Computed values

When interstitial Ga (Gaᵢ) in monoclinic Ga₂O₃ (charge +2, spin 1/2, about Cs symmetry, nucleus: Ga with 4 O at 1.86 to 2.00 Å and 1 Ga at 2.49 Å, part of the defect, 2.49 Å from the atom with the most spin) is calculated with HSE06 (remark: this charge is never the stable one), the ⁶⁹Ga quadrupole coupling constant is -21.0 MHz, the asymmetry parameter η is 0.50, the spin density integrated over the atom's Voronoi cell is 0.175 electrons, the local s-channel spin population (PAW-sphere projection) is 0.047 electrons, the integrated p spin density inside the atomic PAW sphere is 0.052 electrons and the d-orbital spin population in the atom's PAW sphere is 0.029 electrons.
We ran PBEsol on HSE06 geometries on P on N's site in wurtzite GaN [P63mc] (charge +1, spin 1/2, about C1 symmetry, nucleus: Ga with 3 N at 1.91 to 1.93 Å and 1 P at 2.25 Å, 2.25 Å from the atom with the most spin) and found that its ⁶⁹Ga quadrupole coupling constant is 15.9 MHz and its spin density integrated over the atom's Voronoi cell is 0.015 electrons.
When Sb replacing Ga (Sb_Ga) in InGaZnO₄ [P2/m] (Ga and Zn ordered in rows, charge +1, spin 1/2, about Cs symmetry, nucleus: Ga with 5 O at 1.85 to 2.24 Å, 3.43 Å from the atom with the most spin, mean of 2 alike) is calculated with PBEsol on HSE06 geometries (remark: this charge is never the stable one; the sign means little, as η is near 1), the ⁶⁹Ga quadrupole coupling constant is -14.0 MHz.